Simulation summary

Within r²SCAN, RbCO3 (space group R-3c) (-1.2% biaxial strain in the (11-20) plane) (remark: doubtful: the result may have an error that comes from the set-up or the analysis; without LO-TO splitting) is found to have a highest-frequency Γ mode without LO–TO splitting of 1443 cm^-1.

cubic scandium trichloride (space group #221) was studied in r²SCAN (remark: without LO-TO splitting), where its highest-frequency Γ mode without LO–TO splitting equals 255 cm^-1.

Within GGA-PBEsol, Ti4RhAu (space group P4/mmm) (remark: without LO-TO splitting) is found to have a highest-frequency Γ mode without LO–TO splitting of 327 cm^-1.

tetragonal Sn4PbSe5 (space group #87) (under 2 GPa) was studied in MACE-MPA-0 (machine-learned potential) (remark: without LO-TO splitting), where its highest-frequency Γ mode without LO–TO splitting equals 140 cm^-1.